We ran harmonic transition-state theory on r2SCAN+rVV10//rev-vdW-DF2 on the reaction CCCCHO* + O* → CCCCO* + OH* on the Mo(110) surface (remark: the same calculation in rev-vdW-DF2 missed its lab check on barriers) and found that its log10 of the forward rate constant in s⁻¹ (200 °C, per site at unit coverages) is -7.5, its log10 of the forward rate constant in s⁻¹ (300 °C, per site at unit coverages) is -3.9, its log10 of the forward rate constant in s⁻¹ (400 °C, per site at unit coverages) is -1.3 and its log10 of the backward rate constant in s⁻¹ (300 °C, per site at unit coverages) is 8.4.
We ran harmonic transition-state theory on RPBE//rev-vdW-DF2 on the reaction MoO2(NH2)Br* → MoO2Br* + NH2* on Mo/N-terminated β-Mo2N(001) and found that its log10 of the forward rate constant in s⁻¹ (200 °C) is 3.8, its log10 of the forward rate constant in s⁻¹ (300 °C) is 5.5, its log10 of the forward rate constant in s⁻¹ (400 °C) is 6.6 and its log10 of the backward rate constant in s⁻¹ (300 °C, per site at unit coverages) is 11.3.
When the splitting of surface-bound HBr into adsorbed bromine and hydrogen atoms on W(110) is calculated with harmonic transition-state theory on rev-vdW-DF2 (remark: this method missed its lab check on barriers; the saddle is mainly another motion than the bond's breaking), the log10 of the forward rate constant in s⁻¹ (200 °C) is 12.4, the log10 of the forward rate constant in s⁻¹ (300 °C) is 12.3, the log10 of the forward rate constant in s⁻¹ (400 °C) is 12.3, the log10 of the backward rate constant in s⁻¹ (300 °C, per site at unit coverages) is -8.4 and the log10 of the reaction probability per collision from the gas (300 °C) is 0.0.
When the reaction SiH3N(CH3)2* → N(CH3)2* + SiH3* on Si-terminated IrSi(011) (axes b < a < c) is calculated with harmonic transition-state theory on rev-vdW-DF2 (remark: this method missed its lab check on barriers; a pose with a barely broken bond is lower; it probably has a faster way to split; only an estimate, as no saddle converged), the log10 of the forward rate constant in s⁻¹ (200 °C) is 11.0, the log10 of the forward rate constant in s⁻¹ (300 °C) is 11.3 and the log10 of the forward rate constant in s⁻¹ (400 °C) is 11.5.
When BH2F* → BH2* + F* on Rh(211) is calculated with harmonic transition-state theory on RPBE//rev-vdW-DF2 (remark: only an estimate, as no saddle converged), the log10 of the forward rate constant in s⁻¹ (200 °C) is -10.6, the log10 of the forward rate constant in s⁻¹ (300 °C) is -6.5, the log10 of the forward rate constant in s⁻¹ (400 °C) is -3.5, the log10 of the backward rate constant in s⁻¹ (300 °C, per site at unit coverages) is -1.3 and the log10 of the reaction probability per collision from the gas (300 °C) is -8.9.
We ran harmonic transition-state theory on r2SCAN+rVV10//rev-vdW-DF2 on SiH2I(ads) → SiHI(ads) + H(ads) on Si-terminated NbSi2(10-12) (remark: the same calculation in rev-vdW-DF2 missed its lab check on barriers; a bond is so stretched that an adsorbate may be little more than its pieces; further bonds break past the saddle) and found that its log10 of the forward rate constant in s⁻¹ (200 °C) is 11.5, its log10 of the forward rate constant in s⁻¹ (300 °C) is 11.7 and its log10 of the forward rate constant in s⁻¹ (400 °C) is 11.9.
When the reaction RuCp2* → Ru(Cp)* + (Cp)* on Ru(0001) precovered with 7.5 H per nm² (1.59 nm² surface supercell) is calculated with harmonic transition-state theory on optB88-vdW//rev-vdW-DF2 (remark: the same calculation in rev-vdW-DF2 missed its lab check on clean surfaces' barriers; DFT didn't follow the whole path; may be too fast, as any rise to the separated fragments isn't counted), the log10 of the forward rate constant in s⁻¹ (200 °C) is -1.9, the log10 of the forward rate constant in s⁻¹ (300 °C) is 0.7, the log10 of the forward rate constant in s⁻¹ (400 °C) is 2.5 and the log10 of the reaction probability per collision from the gas (300 °C, if the layer doesn't block it) is -6.7.
We ran harmonic transition-state theory on RPBE//rev-vdW-DF2 on surface decomposition of CH3CH2CH2CH2* to CH3CH2CH2CH* + H* on the Al termination of θ-CuAl2(001) and found that its log10 of the forward rate constant in s⁻¹ (200 °C) is -1.9, its log10 of the forward rate constant in s⁻¹ (300 °C) is 0.8, its log10 of the forward rate constant in s⁻¹ (400 °C) is 2.6 and its log10 of the backward rate constant in s⁻¹ (300 °C, per site at unit coverages) is 0.8.
We ran harmonic transition-state theory on optB88-vdW//rev-vdW-DF2 on CH2NH* → CHNH* + H* on Si/Ti-terminated Ti5Si3(0001) (remark: the same calculation in rev-vdW-DF2 missed its lab check on barriers; the program warned about an electronic state) and found that its log10 of the forward rate constant in s⁻¹ (200 °C) is 9.2, its log10 of the forward rate constant in s⁻¹ (300 °C) is 9.9, its log10 of the forward rate constant in s⁻¹ (400 °C) is 10.4, its log10 of the backward rate constant in s⁻¹ (300 °C, per site at unit coverages) is -3.9 and its log10 of the reaction probability per collision from the gas (300 °C) is 0.0.
We ran harmonic transition-state theory on r2SCAN+rVV10//rev-vdW-DF2 on Ta(NH2)F2_ads → Ta(HF)(NH)F_ads on TaN(10-11) (ε phase, N surface termination) (remark: the same calculation in rev-vdW-DF2 missed its lab check on barriers) and found that its log10 of the forward rate constant in s⁻¹ (200 °C) is -9.7, its log10 of the forward rate constant in s⁻¹ (300 °C) is -5.6, its log10 of the forward rate constant in s⁻¹ (400 °C) is -2.7 and its log10 of the backward rate constant in s⁻¹ (300 °C) is 8.0.
When CH2CHO* → CH2CO* + H* on Cu(111) is calculated with harmonic transition-state theory on optB88-vdW//rev-vdW-DF2 (remark: the same calculation in rev-vdW-DF2 missed its lab check on barriers), the log10 of the forward rate constant in s⁻¹ (200 °C) is 3.9, the log10 of the forward rate constant in s⁻¹ (300 °C) is 5.7, the log10 of the forward rate constant in s⁻¹ (400 °C) is 7.0 and the log10 of the backward rate constant in s⁻¹ (300 °C, per site at unit coverages) is 9.3.
When the reaction (Cp)* → cyclo[CCHCHCHCH]* + H* on Si-terminated MnP-type RhSi(011) (axes b < a < c) is calculated with harmonic transition-state theory on optB88-vdW//rev-vdW-DF2 (remark: the same calculation in rev-vdW-DF2 missed its lab check on barriers; the barrier may be too low, as DFT didn't follow the whole path), the log10 of the forward rate constant in s⁻¹ (200 °C) is 0.6, the log10 of the forward rate constant in s⁻¹ (300 °C) is 2.8, the log10 of the forward rate constant in s⁻¹ (400 °C) is 4.3 and the log10 of the backward rate constant in s⁻¹ (300 °C, per site at unit coverages) is 4.8.
We ran harmonic transition-state theory on RPBE//rev-vdW-DF2 on the reaction Pt(CH3)* + O* → Pt(CH2)* + OH* on the Pt(111) surface and found that its log10 of the forward rate constant in s⁻¹ (200 °C, per site at unit coverages) is -5.1, its log10 of the forward rate constant in s⁻¹ (300 °C, per site at unit coverages) is -2.1, its log10 of the forward rate constant in s⁻¹ (400 °C, per site at unit coverages) is 0.0 and its log10 of the backward rate constant in s⁻¹ (300 °C, per site at unit coverages) is 0.8.
When CH3C(CH2)CH2(ads) → CH3C(CH)CH2(ads) + H(ads) on Al-terminated RuAl(100) is calculated with harmonic transition-state theory on r2SCAN+rVV10//rev-vdW-DF2 (remark: the same calculation in rev-vdW-DF2 missed its lab check on barriers), the log10 of the forward rate constant in s⁻¹ (200 °C) is -1.7, the log10 of the forward rate constant in s⁻¹ (300 °C) is 0.9, the log10 of the forward rate constant in s⁻¹ (400 °C) is 2.7 and the log10 of the backward rate constant in s⁻¹ (300 °C, per site at unit coverages) is 8.3.
We ran harmonic transition-state theory on RPBE//rev-vdW-DF2 on the reaction NH* + O* → OH* + N* on Al/Sc-terminated Al3Sc(111) and found that its log10 of the forward rate constant in s⁻¹ (200 °C, per site at unit coverages) is -4.0, its log10 of the forward rate constant in s⁻¹ (300 °C, per site at unit coverages) is -1.0, its log10 of the forward rate constant in s⁻¹ (400 °C, per site at unit coverages) is 1.1 and its log10 of the backward rate constant in s⁻¹ (300 °C, per site at unit coverages) is 12.1.
We ran harmonic transition-state theory on rev-vdW-DF2 on the reaction SiH3CH3* → CH3* + SiH3* on Ni-terminated δ-Ni2Si(100) (axes b < a < c) (remark: this method missed its lab check on barriers; it probably has a faster way to split; an earlier saddle may be higher) and found that its log10 of the forward rate constant in s⁻¹ (200 °C) is 3.2, its log10 of the forward rate constant in s⁻¹ (300 °C) is 4.8, its log10 of the forward rate constant in s⁻¹ (400 °C) is 6.0, its log10 of the backward rate constant in s⁻¹ (300 °C, per site at unit coverages) is 5.3 and its log10 of the reaction probability per collision from the gas (300 °C) is 0.0.
When SiCl2CH3* → SiClCH3* + Cl* on Ni(111) is calculated with harmonic transition-state theory on RPBE//rev-vdW-DF2, the log10 of the forward rate constant in s⁻¹ (200 °C) is 11.6, the log10 of the forward rate constant in s⁻¹ (300 °C) is 11.8, the log10 of the forward rate constant in s⁻¹ (400 °C) is 11.9 and the log10 of the backward rate constant in s⁻¹ (300 °C, per site at unit coverages) is 7.8.
We ran harmonic transition-state theory on rev-vdW-DF2 on the CH3C(CH3)CH3* ⟶ CH3C(CH2)CH3* + H* dissociation on the mixed Ru/Si-terminated (110) facet of RuSi (CsCl type) (remark: this method missed its lab check on barriers) and found that its log10 of the forward rate constant in s⁻¹ (200 °C) is 10.4, its log10 of the forward rate constant in s⁻¹ (300 °C) is 11.1, its log10 of the forward rate constant in s⁻¹ (400 °C) is 11.5 and its log10 of the backward rate constant in s⁻¹ (300 °C, per site at unit coverages) is 9.1.
We ran harmonic transition-state theory on RPBE//rev-vdW-DF2 on the dissociation of adsorbed CH2CH into adsorbed C2H2 and adsorbed H on the Si-terminated (021) surface of C49-TiSi2 (indexed with a < c < b) and found that its log10 of the forward rate constant in s⁻¹ (200 °C) is 4.9, its log10 of the forward rate constant in s⁻¹ (300 °C) is 6.3, its log10 of the forward rate constant in s⁻¹ (400 °C) is 7.2 and its log10 of the backward rate constant in s⁻¹ (300 °C, per site at unit coverages) is 7.7.
We ran harmonic transition-state theory on r2SCAN+rVV10//rev-vdW-DF2 on SiClF(a) → SiCl(a) + F(a) on the Si-terminated (112) face of the tetragonal polymorph of WSi2 (remark: the same calculation in rev-vdW-DF2 missed its lab check on barriers) and found that its log10 of the forward rate constant in s⁻¹ (200 °C) is 3.6, its log10 of the forward rate constant in s⁻¹ (300 °C) is 5.2, its log10 of the forward rate constant in s⁻¹ (400 °C) is 6.4 and its log10 of the backward rate constant in s⁻¹ (300 °C, per site at unit coverages) is 3.0.
We ran harmonic transition-state theory on RPBE//rev-vdW-DF2 on TiHF3_ad → TiF3_ad + H_ad on Al-terminated γ-TiAl (110) (remark: the saddle is mainly another motion than the bond's breaking) and found that its log10 of the forward rate constant in s⁻¹ (200 °C) is 8.2, its log10 of the forward rate constant in s⁻¹ (300 °C) is 9.1 and its log10 of the forward rate constant in s⁻¹ (400 °C) is 9.8.
We ran harmonic transition-state theory on r2SCAN+rVV10//rev-vdW-DF2 on CH3N(C)CHCN(CH2)CH3* → CH3N(C)CHCN(CH)CH3* + H* on Co(0001) (remark: the same calculation in rev-vdW-DF2 missed its lab check on barriers; its magnetic state may differ from rev-vdW-DF2's) and found that its log10 of the forward rate constant in s⁻¹ (200 °C) is 8.6, its log10 of the forward rate constant in s⁻¹ (300 °C) is 9.4 and its log10 of the forward rate constant in s⁻¹ (400 °C) is 10.0.
We ran harmonic transition-state theory on r2SCAN+rVV10//rev-vdW-DF2 on the rearrangement of Ti(NH3)Br2* into Ti(HBr)(NH2)Br* on the N/Ti termination of TiN(100) (remark: the same calculation in rev-vdW-DF2 missed its lab check on barriers) and found that its log10 of the forward rate constant in s⁻¹ (200 °C) is -3.8, its log10 of the forward rate constant in s⁻¹ (300 °C) is -0.8, its log10 of the forward rate constant in s⁻¹ (400 °C) is 1.3 and its log10 of the backward rate constant in s⁻¹ (300 °C) is 11.0.
We ran harmonic transition-state theory on optB88-vdW//rev-vdW-DF2 on the reaction NiCl2* → NiCl* + Cl* on Ni/Si-terminated NiSi(111) (remark: the same calculation in rev-vdW-DF2 missed its lab check on barriers; it probably has a faster way to split) and found that its log10 of the forward rate constant in s⁻¹ (200 °C) is 10.3, its log10 of the forward rate constant in s⁻¹ (300 °C) is 10.7, its log10 of the forward rate constant in s⁻¹ (400 °C) is 11.0, its log10 of the backward rate constant in s⁻¹ (300 °C, per site at unit coverages) is 4.0 and its log10 of the reaction probability per collision from the gas (300 °C) is 0.0.